With r2SCAN, we obtain for MgMnSn (space group P4/nmm) a lattice parameter along the a axis of 4.308 Å, a unit-cell parameter c of 6.869 Å, a D$_{calc}$ of 5.158 g/cm³ and a mean nearest-neighbour (NN) spacing of 2.838 Å.

With r2SCAN, we obtain for BiSb$_3$S$_4$O$_4$ (space group Amm2) a mean atomic volume of 17.9 Å³ per atom.

Calculations on CsOsF$_6$ (space group R$\bar{3}$) with r2SCANh yield a theoretical bandgap energy of 3.31 eV.

Experiment gives KNO2 (phase not stated) a density of 1.915 g/cm³ (given as specific gravity). With r2SCAN, we obtain for KNO$_2$ (space group Amm2) a D$_{calc}$ of 2.267 g/cm³, a mean nearest-neighbour (NN) spacing of 1.656 Å, a lattice parameter along the a axis of 3.379 Å, a lattice parameter b of 6.450 Å, a unit-cell parameter c of 5.721 Å and a mean K-site bond distance (CN = 10) of 2.976 Å.

Experiment gives unstrained Al2S3 (α, P61) a band gap of 4.1 eV (300 K). Calculations on Al$_2$S$_3$ (space group P3m1) (at the lattice parameters of Al$_2$Se$_3$) with r2SCAN+D3(BJ) yield a theoretical bandgap energy of 2.50 eV.

Calculations on Zn$_7$Se$_2$S$_4$Te (space group Cm) with PET-OMAD-S (machine-learned potential) yield a transverse wave speed c$_T$ in a polycrystalline solid of 2.504 km s⁻¹ and an elastic Debye temperature θ$_D$ of 300.9 K.

Calculations on Ga$_4$PAsSb$_2$ (space group Pmm2) with HSE06 yield a mean atomic volume of 25.1 Å³ per atom.

With PET-OMat-S (machine-learned potential), we obtain for CuPt2NiAl4 (space group Cmmm) (remark: doubtful: it relaxed to a cell whose proportions differ from the given one's by over 8%) an enthalpy of formation of -0.69 eV atom⁻¹.